* chalcopyrite CuGaSe2: HSE elastic tensor component C44 42.68 GPa, VRH Poisson's ratio 0.295, vL (polycrystal) 4.423 km s⁻¹, vt (polycrystal) 2.386 km s⁻¹, Debye temperature from elastic constants 282.4 K [experiment: Debye temperature = 275 K (chalcopyrite)]
* Ag5Cu3 (R-3m, #166): PET-OMat-S (machine-learned potential) elastic tensor component C44 24.80 GPa, highest phonon frequency at q = 0 for the cell used in the calculation 216.7 cm^-1, VRH Poisson's ratio 0.383, vL (polycrystal) 3.813 km s⁻¹, vt (polycrystal) 1.660 km s⁻¹, Debye temperature from elastic constants 222.8 K
* AlMg4Sc5 (P4/mmm, #123): MACE-MPA-0 (machine-learned potential) elastic tensor component C44 57.33 GPa, VRH Poisson's ratio 0.257, vL (polycrystal) 6.156 km s⁻¹, vt (polycrystal) 3.518 km s⁻¹, Debye temperature from elastic constants 413.1 K
* PtV4 (R-3m, #166): PET-MAD-S 1.6 (machine-learned potential) elastic tensor component C44 75.46 GPa, VRH Poisson's ratio 0.344, vL (polycrystal) 5.338 km s⁻¹, vt (polycrystal) 2.605 km s⁻¹, Debye temperature from elastic constants 365.9 K
* Mg4NiRh (I422, #97): MACE-MPA-0 (machine-learned potential) elastic tensor component C44 28.43 GPa, VRH Poisson's ratio 0.298, vL (polycrystal) 4.884 km s⁻¹, vt (polycrystal) 2.619 km s⁻¹, Debye temperature from elastic constants 331.5 K
* LiCd2GaS4 (I-42m): MACE-MPA-0 (machine-learned potential) elastic tensor component C44 28.68 GPa, VRH Poisson's ratio 0.315, vL (polycrystal) 4.261 km s⁻¹, vt (polycrystal) 2.213 km s⁻¹, Debye temperature from elastic constants 257.7 K
* Al5As3InP3 (P3m1, #156): PET-OMAD-S (machine-learned potential) elastic tensor component C44 20.51 GPa, VRH Poisson's ratio 0.361
* BaPPd (P-6m2, #187): PET-MAD-S 1.6 (machine-learned potential) elastic tensor component C44 30.17 GPa, VRH Poisson's ratio 0.313, vL (polycrystal) 4.200 km s⁻¹, vt (polycrystal) 2.190 km s⁻¹, Debye temperature from elastic constants 252.1 K